{"compound": "amorphous phase of InGaZnO4 (3 K/ps quench)", "system": "O atom (bonded to 2 In and 2 Zn; 3.19 Å from the defect) at an O vacancy (charge 0; the missing O was bonded to 2 In, 1 Ga and 1 Zn; nearest metals Ga at 1.5 Å, Zn at 1.8 Å, In at 2.0 Å, In at 2.5 Å and Zn at 3.3 Å)", "method": "HSE06 on r²SCAN geometries", "remark": "such values missed their lab check; a learned potential made the glass", "electric quadrupole coupling constant C_Q of the O-17 nucleus [MHz]": -1.74}